[HSE12s] AsBaPRu2 in I4mm, V_As⁰ defect, 25-atom simulation cell: density of states within about 0.4 eV of the Fermi level = 0.392 states/eV per atom
[optB88-vdW] Ca4IrCu in C2/c, (001) surface, 8.0 Å film: density of states within about 0.2 eV of the Fermi level = 0.735 states/eV per atom
[PBEsol] Cu3LaP2 in C2/m: formation energy = -0.66 eV per atom
[MACE-MPA-0 (machine-learned potential)] Cs2K2Na4SeTe3 in Pm: formation energy = -1.04 eV per atom
[PBEsol] GdOPZn in R-3m, (11-20) surface, 9.7 Å thick film: surface energy = 1.04 J/m²
[r2SCAN] Pt2Sn3 in R-3c: density of states within about 0.4 eV of the Fermi level = 0.391 states/eV per atom
[r2SCAN] CdHg4Mg2Te7 in R3m, V_Hg⁰ defect (site 4 of 4), 42-atom cell, chemical potentials of the pure elements: formation energy = 2.03 eV
[r2SCAN] Rh3Ni2Pt2 in Cmcm: net magnetic moment = 0.66 μB per atom
[HSE06] ZrTiAg, (100) film, about 9 Å thick, with Hg for the outermost Ag: density of states within about 0.2 eV of the Fermi level = 0.538 states/eV per atom, spin polarisation near the Fermi level = -7.47 %, largest spin moment on one atom = 1.254 μB
[r2SCAN] N2TiZr2 in C2/m: formation energy = -1.65 eV per atom
[r2SCAN] Al6TiW in C2/m, V_Al⁰ defect (next to 8 Al, 3 Ti and 1 W), 24-atom cell, chemical potentials of the pure elements: formation energy = 2.35 eV
[PET-OMat-S (machine-learned potential)] Cs2NaAsBr6 in Fm-3m, neutral Cu interstitial, 30-atom cell, from the pure elements: formation energy = 0.95 eV